First-principles data

Task: estimate the HSE result for V_Sn–H_i in rutile SnO2 (charge -2, spin 1/2, about C1 symmetry, nucleus: Sn with 6 O at 1.94 to 2.13 Å, 2.1 Å from the atom with the most spin) (remark: the isotropic part lacks core polarization).
Answer: isotropic ¹¹⁹Sn hyperfine coupling a 156 MHz and axial ¹¹⁹Sn hyperfine coupling b (A∥ = a + 2b) 6.14 MHz